PBEsol ΔSCF on r²SCAN+rVV10 geometries predicts that a surface Co atom (bonded to 9 Co, and to Si and Cl of the adsorbate; 0.2 Å above the adsorbate-free surface's top heavy atom) beside reacted Si(nPr)Cl3 (split into C3H7ClSi (on Co) and 2 × Cl (on Co)) on uncovered (0001) face of cobalt (θ = 1.19 nm⁻²) (remark: its lab check passed, but had no case like this; other products may be lower; about the mean of a spin-split line) has a XPS chemical shift of Co 2p3/2 from the substrate component of -0.18 eV.